Simulation summary

r²SCAN predicts that a neutral Al vacancy in B2 RuAl (Pm-3m) (Al-rich) (remark: ends as Ru on Al's site beside a vacancy of Ru) has a ΔEf of 3.79 eV.
r2SCAN+rVV10 gives a neutral Al monovacancy in AlHg2CuSe4 (#82) (Al-rich limit) (remark: ends as Cu on Al's site beside a vacancy of Cu) a ΔEf of 2.95 eV.